When an O atom (bonded to 2 In and 1 Ga; 3.62 Å from the defect) at interstitial H (charge +1; as a hydroxyl; nearest metals Zn at 2.6 Å, In at 2.6 Å, In at 2.7 Å, Ga at 3.3 Å and Ga at 3.6 Å) in reduced-density amorphous InGaZnO4 (ρ = 4.75 g cm⁻³) is calculated with r²SCAN (remark: not checked against measurements; a learned potential made the glass; includes a lasting rearrangement of the glass; without the cell's charged background, about 0.2 eV higher per unit of positive charge; with the core hole its sign may differ), the initial-state contribution to the O 1s binding energy shift from the average over O atoms in the defect-free film is -0.04 eV and the O 1s BE shift (initial state only, same atom, defective minus pristine) is 0.10 eV.
When the point defect Rh_Ta in B-Ta2O5 is calculated with DD-RSH-CAM, the nearest-neighbor Rh-O distance (charge state +3) is 1.75 Å, the rhodium displacement from the lattice site in the +3 charge state is 0.19 Å, the nearest-neighbor Rh-O distance (charge state +2) is 1.79 Å, the rhodium displacement from the lattice site in the +2 charge state is 0.23 Å, the nearest-neighbor Rh-O distance (charge state +1) is 1.76 Å and the rhodium displacement from the lattice site in the +1 charge state is 0.18 Å.
We ran HSE06 on r2SCAN geometries on an In atom (bonded to 5 O; 3.98 Å from the defect) at interstitial H (charge -1; as H on metal; nearest metals In at 1.8 Å, Zn at 2.3 Å, Zn at 2.7 Å, Zn at 2.9 Å and Zn at 3.0 Å) in amorphous In-Zn mixed oxide with a molar In-to-Zn ratio of 1:1 (remark: such values missed their lab check, which had only other elements; a learned potential made the glass; usually not the lowest form at this charge; includes a lasting rearrangement of the glass) and found that its indium-115 quadrupolar coupling C_Q is 213 MHz.
When one Ir atom on free-standing pristine monolayer 1H-NbS2 (at the transition state for passing through) is calculated with rev-vdW-DF2, the perpendicular distance from the mid-plane of the sheet is 0.07 Å, the Bader charge of Ir is -0.06 e, the atomic moment of iridium by Hirshfeld analysis is 0.00 μ_B, the net magnetic moment (spin) is 0 μ_B, the minimum Ir–S separation is 2.29 Å and the minimum Ir–Nb separation is 2.32 Å.
We ran ωB97M-V//ωB97X-D3(BJ) on formation of the Br⁺ fragment ion from gaseous LaBr3⁺ by neutral loss of LaBr2 (remark: not checked against measurements) and found that its 0 K dissociation energy is 6.93 eV.
When H trapped at a vacancy of Al in Ni3Al (Pm-3m) (H next to 5 Ni, one Ni atom moved from its own site to a site of Al, including the vacancy's formation, H taken from H2 gas, removed Al referred to the pure element) is calculated with PBEsol on rescaled r2SCAN geometries (remark: not checked against measurements; run without spin, though r2SCAN would give the crystal moments; run without spin, though it lies lower with spin), the E_sol (no ZPE) is 2.99 eV and the solution energy E_sol with r²SCAN ZPE is 3.02 eV.
We ran transition-state theory with Eckart tunneling on r2SCAN-D4//ωB97X-D3(BJ) on the gas-phase ligand exchange Pt(MeCp)(CH3)3 + SiH2Cl2 → Pt(MeCp)(CH3)2Cl + SiH2ClCH3 (remark: not checked against measurements; part of the path wasn't followed, so the barrier may be higher) and found that its log10 of the bimolecular rate constant in cm³/(molecule·s) at 100 °C (high-pressure limit) is -38.1, its log10 of the bimolecular rate constant in cm³/(molecule·s) at 200 °C (high-pressure limit) is -33.4, its log10 of the bimolecular rate constant in cm³/(molecule·s) at 300 °C (high-pressure limit) is -30.3 and its log10 of the bimolecular rate constant in cm³/(molecule·s) at 400 °C (high-pressure limit) is -28.1.
When a β-Ga2O3 film (C2/m phase, (100) orientation, free-standing, 6 cation layers) (orientation referred to a 12.2 Å × 3.0 Å × 5.8 Å cell, 2×1 periodic cell, after adsorption of 2 HF per 35 Å² on each face) is calculated with r2SCAN+rVV10 (remark: not checked against measurements), the mean cation–fluorine bond length for 1-fold coordinated surface fluorine is 1.85 Å, the average partial charge (Bader) on surface F attached to 1 cation is -0.76 e, the ⟨M–F⟩ bond length of 3-coordinated surface F atoms is 2.17 Å, the ⟨q_Bader⟩ of surface F_3c is -0.79 e, the ⟨M–O⟩ bond length of 3-coordinated surface O atoms is 1.90 Å and the ⟨q_Bader⟩ of surface O_3c is -1.29 e.
We ran r2SCAN on r2SCAN+rVV10 geometries on a Zn atom (in C2H5Zn; bonded to C, and to Ge of the surface) of reacted ZnEt2 (split into C2H5Zn (on Ge) and C2H5 (on Ge)) on bare Ge(100), with buckled dimers (p(2×2)) (coverage 0.78 per nm²) (remark: other products may be lower) and found that its ground-state q_Bader(Zn) is 0.54 e, its Zn Bader charge (core-hole state, incl. hole charge) is 0.88 e and its number of electrons gained by the adsorbate on core-hole formation from Bader analysis, which overestimates the charge transfer is 0.50.
When the band of the torsion of OH bonded to Hf (mixed with the bend of OH bonded to two Hf; one mode per cell) at the reacting site after the step (O)2HfCl2* + H2O → (O)2HfCl(OH)* + HCl (earlier: HfCl4 binds at O-H and loses Cl as HCl, then the grafted group loses Cl as HCl to another O-H) on hydroxylated monoclinic HfO2(-111) slab carrying 2.3 bridging and 2.3 terminal OH groups per square nanometer (cell area 1.3 nm²) is calculated with rev-vdW-DF2 (remark: not checked against measurements; the product may have lower forms), the out-of-plane IR intensity per cell is 21 km/mol.
We ran r2SCAN+rVV10 on the etch step Cl2(g) → Cl (on 1 Al and 1 N) + Cl (on 1 Al) (Cl2 breaking its Cl-Cl bond) on bare AlN(10-10) (0.93 nm² cell) (remark: not checked against measurements) and found that its adsorption energy of the reactant in the initial state, negative when bound is -1.28 eV and its reaction energy relative to the separated reactants is -3.23 eV.
When the gas-phase dissociation IrMeF2 → IrF2 + CH3 is calculated with r2SCAN-D4//ωB97X-D3(BJ) (remark: not checked against measurements), the D_0 is 2.79 eV.